We ran harmonic transition-state theory on r2SCAN+rVV10//rev-vdW-DF2 on the reaction Ru(acac)2(CO)2* → Ru(acac)2(CO)* + CO* on Ru(0001) precovered with 1.3 acac per nm² (1.59 nm² cell, acac: acetylacetonate) (remark: the same calculation in rev-vdW-DF2 missed its lab check on clean surfaces' barriers; may be too fast, as any rise to the separated fragments isn't counted) and found that its log10 kf(200 °C) in s⁻¹ is 8.2, its log10 kf(300 °C) in s⁻¹ is 9.0 and its log10 kf(400 °C) in s⁻¹ is 9.6.
When the reaction MoH* → Mo* + H* on Mo(110) is calculated with harmonic transition-state theory on optB88-vdW//rev-vdW-DF2 (remark: the same calculation in rev-vdW-DF2 missed its lab check on barriers), the log10 kf(200 °C) in s⁻¹ is 12.0, the log10 kf(300 °C) in s⁻¹ is 12.2, the log10 kf(400 °C) in s⁻¹ is 12.4 and the log10 of the site-normalized backward rate constant in s⁻¹ at unit coverages, 300 °C is 10.7.
When the reaction Rh(hfac)(CO)2* → Rh(hfac)(CO)* + CO* on Rh(211) (hfac: hexafluoroacetylacetonate) is calculated with harmonic transition-state theory on RPBE//rev-vdW-DF2, the log10 kf(200 °C) in s⁻¹ is 7.7, the log10 kf(300 °C) in s⁻¹ is 8.5, the log10 kf(400 °C) in s⁻¹ is 9.1, the log10 of the site-normalized backward rate constant in s⁻¹ at unit coverages, 300 °C is 2.7 and the log10 of the reaction probability per gas-surface collision at 300 °C is 0.0.